Calculated properties

When a ferroelectric o-phase (Pca21) HfO2 (001) layer between two grounded W (110) contacts (8 cation planes thick, bcc W strained to fit the film, abrupt single-domain model, polarization counted from cubic fluorite, with 1/2 O removed and 1/2 N added for each outermost cation at its top interface, polarized away from the top interface) is calculated with RPBE on r2SCAN+rVV10 geometries (remark: not checked against measurements), the electron barrier shift ΔΦ_e at the upper interface (nonstoichiometric minus stoichiometric) is -0.08 eV.
When a polar Pca2_1 ZrO2(001) slab between the Ti faces of two TiN(111) electrodes shorted together (8 cation planes thick, rock-salt TiN strained to fit the film, abrupt single-domain model, polarization counted from cubic fluorite, with 1/2 N added for each outermost cation at its top interface, at the top electrode) is calculated with RPBE on r2SCAN+rVV10 geometries (remark: the same calculation in r2SCAN+rVV10 missed its lab check; a band edge is near the Fermi level in r2SCAN+rVV10, so carriers may spill into the film; electrons in the film probably pin an interface's barrier; includes any change in the interface's bonding), the change in electron Schottky barrier height on polarization reversal (P away from minus toward the electrode) is 0.38 eV.
We ran r2SCAN on an interstitial Br atom (Br_i) in RhSi (space group Pnma) (lowest-energy site, Br kicks out Si and occupies its site, Br coordinated by 6 Rh and 4 Si, host Si displaced off-lattice) and found that its minimum Br-Rh distance is 2.51 Å, its minimum Br-Si distance is 2.86 Å and its Br–vacancy distance (vacancy on the nearest ideal Si site) is 0.07 Å.
When Mg at the Σ3 (112) symmetric tilt boundary with a [1-10] tilt axis in fcc rhodium (on Rh sites, solute coverage 5.65 atoms/nm²) is calculated with r2SCAN (remark: the solute changed the boundary's structure), the minimum Mg-Rh distance is 2.64 Å, the shortest Mg-Mg contact is 2.69 Å, the net atomic charge of the Mg solute from Bader analysis is 1.58 e and the Δδ_n (normal expansion, relative to clean GB) is 0.08 Å.